Computed values

formula & symmetry & functional & onset of direct absorption at 10 per μm [eV] & direct absorption at 589 nm [per μm] & efficiency of an ideal solar cell 0.5 μm thick by direct absorption [%] \\
\hline
CsCl-type magnesium monoxide & - & r2SCAN shifted to the HSE06 gap & 5.80 & 0.00 & 0.0 \\
sodium strontium chromium hydride NaSrCrH$_{6}$ & F$\bar{4}$3m & r2SCAN shifted to the HSE06 gap & 5.95 & 0.00 & 0.0 \\
rubidium sodium aluminum hydride Rb$_{2}$NaAlH$_{6}$ & Fm$\bar{3}$m & r2SCAN shifted to the HSE06 gap & 5.67 & 0.00 & 0.0 \\
francium sodium gadolinium chloride Fr$_{2}$NaGdCl$_{6}$ & Fm$\bar{3}$m & r2SCAN+rVV10 shifted to the HSE06 gap & 7.52 & 0.00 & 0.0 \\
Cd$_{4}$Al$_{6}$PoO$_{12}$ & I$\bar{4}$3m & r2SCAN shifted to the HSE06 gap & 3.97 & 0.00 & 1.9 \\
TaCoSr₂O₆ & C2/m & r2SCAN+U shifted to the HSE06 gap & 4.46 & 0.00 & 0.0 \\
francium iridium hydride Fr$_{3}$IrH$_{6}$ & Fm$\bar{3}$m & r2SCAN shifted to the HSE06 gap & 4.81 & 0.00 & 0.0 \\
Dy2(CO3)3 & I213 & r2SCAN shifted to the HSE06 gap & 8.07 & 0.00 & 0.0 \\